At the r2SCAN+rVV10 level, Cs3Ag3Bi2 [R-3m, no. 166] shows a hole mass (in the ab plane) of 0.75 m_e and a hole mass (along c) of 0.81 m_e.

According to r2SCAN+rVV10, C2H8NO2P [P21/c] has a hole mass (at 2° from the normal to the bc plane) of 1.7 m_e, a hole mass (at 2° from c) of 2.6 m_e and a hole mass (along b) of 3.1 m_e.

At the r²SCAN level, AgPS2 [C2/c, no. 15] shows a hole mass (along b) of 0.91 m_e, a hole mass (at 21° from [101]) of 1.1 m_e and a hole mass (at 22° from [10−1]) of 2.1 m_e.

According to r2SCAN+rVV10, K3AlAs2 [P-1, no. 2] has a hole mass (along [110]) of 1.6 m_e and a hole mass (at 18° from [1−10]) of 45 m_e.